{"formula": "amorphous Si3N4 surface with 4.3 NH2 nm⁻² and 4.3 NH nm⁻²", "case": "tricarbonyl(trimethylenemethane)ruthenium adsorbed on a full inhibitor layer of pinacolborane (bound by HBpin + H* → BC6H12O2* + H2; 1.7 per nm²), A = 1.16 nm² per cell", "xc": "rev-vdW-DF2//r²SCAN+rVV10", "remark": "not checked against measurements; one patch of a glass that a learned potential made; the slab has a lower form", "adsorption energy of the intact molecule, negative when bound [eV]": -0.47}
{"formula": "bare cubic TaN(100), distorted", "case": "tetrakis(dimethylamido)hafnium adsorbed, 1.54 nm² cell", "xc": "optB88-vdW//r²SCAN+rVV10", "remark": "not checked against measurements; a structure isn't fully relaxed; includes a rearrangement of the surface; its electronic state is in doubt; the ideal slab's distortion is peculiar to this cell", "adsorption energy of the intact molecule, negative when bound [eV]": -3.75}
{"formula": "bare Pt(111)", "case": "H2 adsorbed on a full inhibitor layer of trimethoxy(propyl)silane (bound by Si(nPr)(OMe)3 → SiC6H15O3* + ½ H2; 1.8 per nm²), 1.67 nm² cell", "xc": "RPBE//r²SCAN+rVV10", "remark": "r2SCAN+rVV10 missed its lab check on layers' densities and losses", "adsorption energy of the intact molecule, negative when bound [eV]": 0.42}
{"formula": "amorphous SiO2 with 4.1 OH per nm²", "case": "trimethylgallium adsorbed on a full inhibitor layer of (dimethylamino)trimethylsilane (bound by SiMe3(NMe2) + H* → SiC3H9* + C2H7N; 2.8 per nm²), 1.45 nm² cell", "xc": "rev-vdW-DF2//r²SCAN+rVV10", "remark": "not checked against measurements; one patch of a glass that a learned potential made; the slab has a lower form", "adsorption energy of the intact molecule, negative when bound [eV]": -0.40}
{"formula": "a-HfO2 with an OH site density of 6.7 sites/nm²", "case": "tetrakis(dimethylamido)hafnium adsorbed on a full inhibitor layer of HCOOH (bound by HCOOH + OH* → CHO2* + H2O; 6.7 per nm²), A = 1.19 nm² per cell", "xc": "r²SCAN+rVV10", "remark": "not checked against measurements; one patch of a glass that a learned potential made", "adsorption energy of the intact molecule, negative when bound [eV]": -1.28}
{"formula": "bare Mo(110)", "case": "MoO2Cl2 adsorbed on a full inhibitor layer of (dimethylamino)dimethyl(octyl)silane (bound by SiMe2(nOct)(NMe2) → SiC12H28N* + ½ H2; 2.6 per nm²), 1.54 nm² cell", "xc": "rev-vdW-DF2//r²SCAN+rVV10", "remark": "not checked against measurements; the adsorbed precursor is ionized, so this holds only at about one per cell", "adsorption energy of the intact molecule, negative when bound [eV]": -1.14}
{"formula": "clean Cu(111)", "case": "bis(ethylcyclopentadienyl)ruthenium adsorbed on a full inhibitor layer of (dimethylamino)dimethyl(octyl)silane (bound by SiMe2(nOct)(NMe2) → SiC12H28N* + ½ H2; 1.3 per nm²), less one molecule per cell,, A = 1.48 nm² per cell", "xc": "optB88-vdW//r²SCAN+rVV10", "remark": "not checked against measurements", "adsorption energy of the intact molecule, negative when bound [eV]": -1.57}
{"formula": "bare TiC(100)", "case": "(cyclopentadienyl)tris(dimethylamido)hafnium adsorbed, 1.21 nm² cell", "xc": "r²SCAN+rVV10", "remark": "not checked against measurements", "adsorption energy of the intact molecule, negative when bound [eV]": -1.64}